First-principles data

rev-vdW-DF2 gives Rh(100) with an adlayer of Cl atoms (surface cell area 1.16 nm²) (remark: at best metastable in rev-vdW-DF2; lies above a mixture of thinner and denser layers in rev-vdW-DF2) an adsorbate formation energy averaged over the layer, 12.0 nm⁻², with the chemical potential set by Cl₂(g) of -1.31 eV.
rev-vdW-DF2 gives an adlayer of ZrCp on Al-terminated D023-ZrAl3(110) (surface cell area 2.45 nm²) (remark: not checked against measurements; at best metastable in rev-vdW-DF2; a forced packing, past saturation) a mean formation energy per adsorbate at 4.5 per nm², against Zr(s), CH₄(g) and H₂(g) of 4.32 eV.
RPBE//rev-vdW-DF2 gives an adlayer of NiCp on Al-terminated Ni2Al3(10-11) (surface cell area 1.21 nm²) (remark: not checked against measurements; a forced packing, past saturation) a mean formation energy per adsorbate at 5.0 per nm², against Ni(s), CH₄(g) and H₂(g) of 6.78 eV.
RPBE//rev-vdW-DF2 predicts that an adlayer of IrCp on Ir(100) (surface cell area 1.86 nm²) (remark: not checked against measurements) has a mean formation energy per adsorbate at 0.5 per nm², against Ir(s), CH₄(g) and H₂(g) of 5.01 eV, a mean formation energy per adsorbate at 1.1 per nm², against Ir(s), CH₄(g) and H₂(g) of 5.09 eV, a mean formation energy per adsorbate at 1.6 per nm², against Ir(s), CH₄(g) and H₂(g) of 5.18 eV, a mean formation energy per adsorbate at 2.1 per nm², against Ir(s), CH₄(g) and H₂(g) of 5.26 eV, a mean formation energy per adsorbate at 2.7 per nm², against Ir(s), CH₄(g) and H₂(g) of 5.37 eV and a mean formation energy per adsorbate at 3.2 per nm², against Ir(s), CH₄(g) and H₂(g) of 5.82 eV.
RPBE//rev-vdW-DF2 predicts that an adlayer of C2H5 on Al/Cu-terminated θ-CuAl2(101) (1.41 nm² cell) (remark: not checked against measurements; the surface itself rearranges; at best metastable in rev-vdW-DF2; may be far too high, as forms that rebuild the surface were set aside) has an E_f per adsorbate at 9.2 nm⁻² (average, referenced to CH₄(g) and H₂(g)) of 2.74 eV and an E_f per adsorbate at 9.9 nm⁻² (average, referenced to CH₄(g) and H₂(g)) of 2.94 eV.
rev-vdW-DF2 predicts that an adlayer of CN on Al/Cu-terminated η2-CuAl(001) (axes b < c < a) (1.23 nm² cell) (remark: not checked against measurements; the surface itself rearranges) has a mean formation energy per adsorbate at 5.7 per nm², referenced to CH₄(g), NH₃(g) and H₂(g) of 2.23 eV.